{"formula": "Fe2N", "sg": "P-1", "xc": "r2SCAN", "bulk modulus K [GPa]": 170, "experimental value": "Fe2N (ζ, Pbcn): bulk modulus 162 GPa"}
{"formula": "CrMoO4", "sg": "I41md", "xc": "r2SCAN+U", "bulk modulus K [GPa]": 227}
{"formula": "Cr5CoGa3", "sg": "I4mm", "xc": "r2SCAN", "bulk modulus K [GPa]": 111}
{"formula": "Os2HfSi", "sg": "Fm-3m", "xc": "r2SCAN+rVV10", "bulk modulus K [GPa]": 279}
{"formula": "BaZr(BO3)2", "sg": "No. 148", "xc": "r2SCAN+rVV10", "bulk modulus K [GPa]": 102}
{"formula": "BiInSe2", "sg": "No. 12", "xc": "r2SCAN+rVV10", "bulk modulus K [GPa]": 40}
{"formula": "CoCr3Te6", "sg": "No. 162", "xc": "r2SCAN", "bulk modulus K [GPa]": 42}
{"formula": "C1b MnAuSn", "xc": "r2SCAN", "bulk modulus K [GPa]": 91}
{"formula": "LaCuS2", "sg": "No. 156", "xc": "r2SCAN", "bulk modulus K [GPa]": 67}
{"formula": "ScPdB", "sg": "No. 47", "xc": "r2SCAN", "bulk modulus K [GPa]": 154}
{"formula": "CuSO4·H2O", "sg": "No. 2", "xc": "r2SCAN+U", "bulk modulus K [GPa]": 52}
{"formula": "NbMnB2", "sg": "Pnma", "xc": "r2SCAN", "bulk modulus K [GPa]": 254}
{"formula": "SrMg2Sb2", "sg": "No. 164", "xc": "r2SCAN", "bulk modulus K [GPa]": 41}
{"formula": "V2WMo", "sg": "F-43m", "xc": "r2SCAN", "bulk modulus K [GPa]": 245}
{"formula": "Th3Ir2Ga2", "sg": "Immm", "xc": "r2SCAN", "bulk modulus K [GPa]": 120}
{"formula": "FeRhO3", "sg": "No. 194", "xc": "r2SCAN+U", "bulk modulus K [GPa]": 214}